Calculations on trigonal SiC (No. 164) (carriers: holes) with PBEsol, with HSE06's band energies yield a hole mobility from full matrix elements, along the best axis of 170 cm²/(V s), a hole mobility in the basal plane, where the crystal is tetragonal, trigonal or hexagonal of 170 cm²/(V s), a hole mobility along c, where the crystal is tetragonal, trigonal or hexagonal of 0.0 cm²/(V s), a weighted hole mobility, the mobility times the density-of-states mass to the power 3/2 of 460 cm²/(V s), a momentum relaxation time of holes of 66 fs and a size of the Seebeck coefficient with 10¹⁸ holes per cm³, by that model of 540 μV/K.

With PBEsol, with HSE06's band energies, we obtain for 3R-MoS2 (No. 160) (carriers: holes) a hole mobility from full matrix elements, along the best axis of 550 cm²/(V s), a hole mobility in the basal plane of 550 cm²/(V s), a hole mobility along c, where the crystal is tetragonal, trigonal or hexagonal of 250 cm²/(V s), a weighted hole mobility, the mobility times the density-of-states mass to the power 3/2 of 210 cm²/(V s), a momentum relaxation time of holes of 160 fs and a size of the Seebeck coefficient with 10¹⁸ holes per cm³, by that model of 400 μV/K.